DFT results

With HSE06, we obtain for trigonal NaBaLaCl6 [P3] a calculated least direct gap of 6.11 eV.
Calculations on FeTiO3 [P-1] with r2SCAN+U yield a calculated least direct gap of 2.06 eV.
With r2SCAN, we obtain for ZrZnInAl [P4/mmm] a phonon-limited resistivity at 300 K of 8.3 μΩ cm.
With optB86b-vdW, we obtain for Bi2In2Te3Se2 [R-3m] a net moment of 0.00 μB/atom.
With r2SCAN+rVV10, we obtain for KTaTe2 [P21/m] a net moment of 0.00 μB/atom.
With r2SCAN, we obtain for rhombohedral Nd4Ti3O12 [R-3] an electronic permittivity of 5.45, a lowest optical vibration at Γ of 78 cm⁻¹, a highest vibration at Γ, with the longitudinal shift of 767 cm⁻¹ and a mean frequency of the polar vibrations of 116 cm⁻¹.
With r2SCAN, we obtain for orthorhombic Li3AlP2 [Ibam] a volume of 16.5 Å³/atom.
Calculations on tetragonal KBaTaO4 [I4mm] with DD-r2SCANH with spin-orbit coupling yield an excess of the least direct gap over the band gap by DD-r2SCANH of 0.26 eV.
Calculations on tetragonal NbZn2Ga [P4_2/mmc] with r2SCAN yield a density of 8.14 g/cm³, a cohesive energy of 3.37 eV/atom and a states at Fermi level of 0.211 per eV per atom.
Calculations on BaTaS3 [P63/mmc] with vdW-DF-cx yield a density of 6.10 g/cm³, an energy above competing phases of -16 meV/atom and a states at Fermi level of 0.26 per eV per atom. Measurements on it find a density of 5.8 g/cm³ (hexagonal, BaVS3 type).
Calculations on tetragonal BaRu2P2 [I4/mmm] with PBEsol yield a phonon-limited resistivity at 300 K of 19.6 μΩ cm.
Calculations on NaZnZr2F11 [C2/m] with r2SCAN, of the electrons alone, at long wavelengths yield a refractive index of 1.489 and a birefringence of 0.018.
Calculations on cubic YBe2 [Fd-3m] with r2SCAN yield a net moment of 0.00 μB/atom.
With BEEF-vdW, we obtain for monoclinic Ca3InSb3 [Cm] a volume of 32.4 Å³/atom.
With at 0 K, r2SCAN, we obtain for triclinic LaBi(BO3)2 [P1] a largest clamped Pockels coefficient r of 8.12 pm/V, a clamped n³r in the best direction of 61.5 pm/V and a largest clamped n³r over the permittivity along the field of 3.49 pm/V.
With r2SCAN, we obtain for tetragonal YRhGeH [P4/nmm] a calculated band gap of 0.00 eV.
Calculations on rhombohedral TiTaRu2 [R-3m] with r2SCAN yield a logarithmic mean energy of the phonons that couple of 16.1 meV, a London penetration depth without defects in r2SCAN of 57 nm, a coherence length without defects in r2SCAN of 33 nm, a spread of the superconducting gap over the Fermi surface in r2SCAN of 54 % and a product of λ and the phonons' mean square energy in r2SCAN of 283 meV².
With HSE06, on the structure from r2SCAN+rVV10, we obtain for monoclinic ScTaS4 [P2] an electronic permittivity in HSE06 of 7.78.
Calculations on tetragonal Al9Si [P4/m] with PBEsol, at 300 K with vibrations yield a volume at 300 K with vibrations by PBEsol of 16.28 Å³ per atom.
Calculations on tetragonal RbCl3 [I4/mcm] with G₀W₀@r2SCAN (with r2SCAN's spin-orbit coupling added) yield a calculated least direct gap by G0W0 with spin-orbit coupling of 5.09 eV and a calculated excess of the least direct gap over the band gap by G0W0 with spin-orbit coupling of 0.00 eV.
Calculations on orthorhombic Cs2NiSb2 [Cmcm] with r2SCAN+rVV10 (remark: the magnetic order is undecided) yield a net moment of 0.00 μB/atom.
With r2SCAN, we obtain for YbGa4 [C2/m] a calculated band gap of 0.00 eV.
With r2SCAN, we obtain for Hg2(CN2)Cl2 [P21/c] a net moment of 0.00 μB/atom.
Calculations on Na5AlS4 [P-42m] with a calculation of effective masses (r2SCAN on HSE06's structure, without spin-orbit coupling) yield a hole mass in the lightest direction of 2.49 mₑ, a hole mass in the heaviest direction of 4.35 mₑ, a holes' distance to the next band at their edge of 0.49 eV, a least vertical distance from the electrons' band to the next, near its edge, in r2SCAN of 1.39 eV, a holes' least distance to the next band, among the states near their edge of 0.05 eV and a distance from the electrons' edge to the other spin's of 0.00 eV.